DFT results

| Formula | Symmetry | System | Theory | Remark | Result |
|---|---|---|---|---|---|
| BCr | Cmcm, orthorhombic | - | LDA | - | density of states within about 0.2 eV of the Fermi level 0.650 states/eV per atom; mean Fermi velocity 3.493 10⁵ m/s |
| NbWAl6 | P4/mmm | at 8 GPa | PBEsol | - | density of states within about 0.2 eV of the Fermi level 0.428 states/eV per atom |
| AsCd2I | P-6m2, hexagonal | - | PBE | - | density of states within about 0.2 eV of the Fermi level 0.226 states/eV per atom; mean Fermi velocity 4.746 10⁵ m/s |
| CoCu3 | C2/m | - | PBEsol | - | density of states within about 0.2 eV of the Fermi level 0.816 states/eV per atom; mean Fermi velocity 3.015 10⁵ m/s; spin polarisation near the Fermi level -55.85 %; largest spin moment on one atom 1.378 μB |
| Al3NiPt | P3m1, trigonal | uniaxial strain ε = +0.8% along [1-100] | PBE | - | density of states within about 0.2 eV of the Fermi level 0.218 states/eV per atom; energy relative to the unstrained cell 0.522 meV/atom; uniaxial stress, positive in tension 1.394 GPa |
| CrP8Ta | C2, monoclinic | (001)-plane biaxial strain: +1% | r²SCAN | - | density of states within about 0.2 eV of the Fermi level 0.243 states/eV per atom |
| CuO2Zn | Pmc21, orthorhombic | - | AM05 | - | density of states within about 0.2 eV of the Fermi level 0.771 states/eV per atom; spin polarisation near the Fermi level -64.90 %; largest spin moment on one atom 0.542 μB |
| MoN2Nb | Imm2, orthorhombic | (001)-plane biaxial strain: -1.5% | r²SCAN | - | density of states within about 0.2 eV of the Fermi level 0.361 states/eV per atom; mean in-plane stress, positive in tension -12.32 GPa |
| NbV | Pm-3m, cubic | in the NbW lattice | PBEsol | - | density of states within about 0.2 eV of the Fermi level 1.918 states/eV per atom; mean Fermi velocity 3.922 10⁵ m/s; largest spin moment on one atom 0.000 μB |
| CoPd2Si6 | P-3m1, trigonal | - | PBE | - | density of states within about 0.2 eV of the Fermi level 0.194 states/eV per atom |
| Ge2Ni3PdSi2 | Pm, monoclinic | - | LDA | - | density of states within about 0.2 eV of the Fermi level 0.284 states/eV per atom |
| TaRu3 | Pm-3m | - | MS2 | - | density of states within about 0.2 eV of the Fermi level 1.077 states/eV per atom; mean Fermi velocity 4.985 10⁵ m/s |
| Co2NiSn6 | P-3m1, trigonal | - | LDA | - | density of states within about 0.2 eV of the Fermi level 0.378 states/eV per atom |
| CaF2-type Ga2Pt | - | (001)-plane biaxial strain: +1.6% | LDA | - | density of states within about 0.2 eV of the Fermi level 0.383 states/eV per atom; mean Fermi velocity 10.45 10⁵ m/s; energy relative to the unstrained cell 2.245 meV/atom; mean in-plane stress, positive in tension 1.543 GPa |
| N5Nb3Ti2 | R-3m, rhombohedral | +1% biaxial strain parallel to (11-20), zero out-of-plane strain | PBE | - | density of states within about 0.2 eV of the Fermi level 0.472 states/eV per atom; energy relative to the unstrained cell 4.361 meV/atom; mean in-plane stress, positive in tension 6.547 GPa |
| hcp Fe | P63/mmc, hexagonal | +1.12% shear, axes [1-100] and [11-20] | LDA | - | density of states within about 0.2 eV of the Fermi level 1.134 states/eV per atom; mean Fermi velocity 3.963 10⁵ m/s; energy relative to the unstrained cell 0.811 meV/atom; shear stress 2.427 GPa |
| TaCrC2 | P4/mmm | - | PBE | - | density of states within about 0.2 eV of the Fermi level 0.520 states/eV per atom; mean Fermi velocity 3.354 10⁵ m/s; spin polarisation near the Fermi level 44.47 %; shear modulus (Hill average) 181.4 GPa; Young's modulus (Hill average) 444.2 GPa; elastic constant C11 531.8 GPa |
| antiperovskite CCo3Mg | - | - | LDA | doubtful | density of states within about 0.2 eV of the Fermi level 0.821 states/eV per atom; spin polarisation near the Fermi level -24.81 % |
| GeRu2Si | Pmn21, orthorhombic | in the Ni2GeSi lattice | LDA | - | density of states within about 0.2 eV of the Fermi level 0.730 states/eV per atom |
| CrN2Zr | P-3m1, trigonal | - | MS2 | not the ground state | density of states within about 0.2 eV of the Fermi level 0.226 states/eV per atom; mean Fermi velocity 5.343 10⁵ m/s; spin polarisation near the Fermi level 19.06 %; largest spin moment on one atom 2.439 μB |
| B2 AlNi | - | uniaxial strain ε = -0.8% along [001] | r²SCAN | - | density of states within about 0.2 eV of the Fermi level 0.397 states/eV per atom; mean Fermi velocity 7.626 10⁵ m/s; energy relative to the unstrained cell 0.166 meV/atom; uniaxial stress, positive in tension -0.566 GPa |
| Te2Ti | - | two-dimensional crystal | revPBE | - | density of states within about 0.2 eV of the Fermi level 0.463 states/eV per atom |
| NbO4Ru | Cmmm, orthorhombic | - | r²SCAN+rVV10 | - | density of states within about 0.2 eV of the Fermi level 0.363 states/eV per atom; spin polarisation near the Fermi level -68.36 %; largest spin moment on one atom 0.991 μB |
| SnCu3O4 | P3m1 | - | PBEsol | - | density of states within about 0.2 eV of the Fermi level 0.877 states/eV per atom |
| CNb2O2 | - | two-dimensional crystal | r²SCAN | - | density of states within about 0.2 eV of the Fermi level 0.189 states/eV per atom |
| B2 InPd | - | - | PBE | - | density of states within about 0.2 eV of the Fermi level 0.392 states/eV per atom |
| D022 Al3Ti | I4/mmm, tetragonal | uniaxial strain ε = -0.8% along [110] | WC | - | density of states within about 0.2 eV of the Fermi level 0.435 states/eV per atom; mean Fermi velocity 4.626 10⁵ m/s |
| MoP | P63/mmc, hexagonal | - | PBE | - | density of states within about 0.2 eV of the Fermi level 0.446 states/eV per atom |
| SSeSn | R3m, rhombohedral | - | PBE+D3(BJ) | - | density of states within about 0.2 eV of the Fermi level 0.324 states/eV per atom; mean Fermi velocity 5.602 10⁵ m/s |
| Ge2Si2WZr | C2, monoclinic | - | rSCAN | - | density of states within about 0.2 eV of the Fermi level 0.204 states/eV per atom |
| Cs2AgF4 | I4/mmm | - | PBE | doubtful: a missing or small moment may come from starting with too little spin, or none | density of states within about 0.2 eV of the Fermi level 0.475 states/eV per atom |
| CN4Ti5 | R-3m, rhombohedral | in the Zr5CN4 lattice | r²SCAN | - | density of states within about 0.2 eV of the Fermi level 0.564 states/eV per atom |